Computed values

Within rev-vdW-DF2, a single substitutional Si impurity in the surface plane of Ir(111) is found to have a vertical offset of Si above the highest atoms of the clean substrate of -0.07 angstrom, a distance of Si from the ideal lattice position of 0.07 angstrom, a d_min(Si–Ir) of 2.62 angstrom, a Si Bader charge of 0.65 e and a Δr_max (host atoms) of 0.03 angstrom.